Simulation summary

We ran PBEsol on r2SCAN geometries on a germanium atom occupying a silicon lattice site in Ti$_{5}$Si$_{3}$ in P6$_{3}$/mcm (remark: not checked against measurements) and found that its heat of solution of germanium (references: bulk Ge and bulk Si) is 0.17 eV.

When a Si dangling bond (backed by two Si and one O) with Sb in place of the Si near the interface of HfO2/SiO2 on Si(001) (0.5 Å from the bottom SiO$_{2}$/Si(001) interface (interface 4), on the Si side) is calculated with HSE (remark: one site in one model; not checked against measurements), the passivation reaction energy (negative if exothermic) exchanging atoms with rhombohedral Sb and Si (Fermi level at mid-gap of Si) is 0.01 eV.

When a Ga vacancy near the interface of pseudomorphic Al0.25Ga0.75N on GaN(0001) (6.2 Å into the GaN from interface 1, the Ga face, (0001), of GaN against Al0.25Ga0.75N, at a site bonded to 4 N) is calculated with HSE (remark: one site in one model), the net spin moment, q = -1 is 2 Bohr magnetons, the minimum N–N distance across the vacancy (q = -1) is 3.41 Å and the largest atomic Hirshfeld spin population, on N, charge state -1 is 0.74 Bohr magnetons.

We ran harmonic transition-state theory on optB88-vdW//rev-vdW-DF2 on the reaction SiI2N(CH3)2* → SiIN(CH3)2* + I* on Mo/Si-terminated tetragonal MoSi2(110) (remark: the same calculation in rev-vdW-DF2 missed its lab check on barriers; an adsorbate has partly split; no saddle was found on the path) and found that its log10 k$_{f}$(200 °C) in s⁻¹ is 12.8, its log10 k$_{f}$(300 °C) in s⁻¹ is 12.9, its log10 k$_{f}$(400 °C) in s⁻¹ is 12.7 and its log10 of the reverse reaction rate per site in s⁻¹ at unit coverages and 300 °C is 13.1.